{"formula": "Ca3La2", "sg": "R-3m", "case": "(11-20) surface, 7.5 Å film", "xc": "PET-MAD-S 1.6 (machine-learned potential)", "specific surface energy [J m⁻²]": 0.68}